{"formula": "lanthanum oxyfluoride (LaOF)", "sg": "P4/nmm", "xc": "GW (G0W0 from PBE)", "calculated Eg (direct) [eV]": 3.623}